Calculated properties

Ca1 Gd2 Po4 [P2/m], 155Gd Mössbauer spectrum by r2SCAN+rVV10 => average isomer shift relative to the SmPd3 source 0.54 mm/s
GdIrGe2 [Immm], 155Gd Mössbauer spectrum by r²SCAN => average isomer shift relative to the SmPd3 source 0.57 mm/s
Gd3 O24 Y13 [P1], 155Gd Mössbauer spectrum by r²SCAN => average isomer shift relative to the SmPd3 source 0.48 mm/s
Gd3 Pt1 [Pnma], 155Gd Mössbauer spectrum by r²SCAN => average isomer shift relative to the SmPd3 source 0.09 mm/s
Gd3NbO7 [Pnma], 155Gd Mössbauer spectrum by r²SCAN => average isomer shift relative to the SmPd3 source 0.54 mm/s
Gd10 O3 Si8 [P6/mmm], 155Gd Mössbauer spectrum by r²SCAN => average isomer shift relative to the SmPd3 source 0.51 mm/s